At the r2SCAN level, DyNiSi2 in Cmcm shows a plasma energy of 4.71 eV, an rms electron group velocity at E_F of 6.35 ×10⁵ m/s, a ρ·λ of 15.0 ×10⁻¹⁶ Ω m², a lowest plasma frequency ω_p of 3.80 eV, a largest intraband plasma frequency of 5.15 eV and a ρλ product along the best axis of 13.0 ×10⁻¹⁶ Ω m². According to r2SCAN, Y3BSe2 in Fddd has a density of states at the Fermi energy of 0.16 per eV per atom. At the r²SCAN+rVV10 level, GeBr2F10 in P21/c shows a F 2p electron count per atom (filled states) of 5.4 and a band center ε_2p − E_VBM of occupied F states of -3.12 eV. According to r2SCAN, SrPtAu in Imma has a Pt 5d electron count per atom (filled states) of 9.3, an occupied Pt 5d band center relative to the Fermi level of -2.95 eV, an Au 5d electron count per atom (filled states) of 9.7 and an occupied Au 5d band center relative to the Fermi level of -4.98 eV.